First-principles data

* polar orthorhombic (Pca21) Hf0.5Zr0.5O2 with Ge on 6.25% of the cation sites, (001) film at 0% biaxial strain, one quasi-random Hf15Zr15Ge2O64 cell, uniform polarization reversal with oxygen crossing the cation planes, through Pbcm: DFT-LDA (remark: not checked against measurements) ferroelectric switching energy barrier 152.6 meV per formula unit, ΔE between final and initial polarization states, E_final − E_initial, with dopants kept on their original sites 1.2 meV per formula unit, spontaneous polarisation along c, taken as half the switched charge 75.1 μC/cm2
* Y,Ti-codoped polar orthorhombic (Pca2_1) ZrO2 with Y on 6.25% and Ti on 3.12% of the cation sites and compensating vacancies on 1.56% of the O sites, cell relaxed to zero stress, single Zr29Y2TiO63 SQS, lowest-energy polarization inversion path found with no imposed uniformity, 32 f.u.: r2SCAN+rVV10 (remark: not checked against measurements) ferroelectric switching energy barrier 16.4 meV per formula unit